Computed values

monoclinic HfO2, tin–tin complex (Sn_Hf–Sn_Hf), charge +1, spin 1/2, about C1 symmetry, nucleus: O with 1 Sn at 2.17 Å and 2 Hf at 2.18 to 2.24 Å, with the most spin by HSE → isotropic ¹⁷O HFCC -47.6 MHz, axial component of the ¹⁷O hyperfine tensor, (A∥ − A_iso)/2 -119 MHz, oxygen-17 quadrupole coupling constant (QCC) -13.1 MHz, ηQ 0.33, integrated spin magnetization in the atom's Voronoi volume 0.799 electrons, s-projected spin magnetization within the atom's PAW sphere 0.012 electrons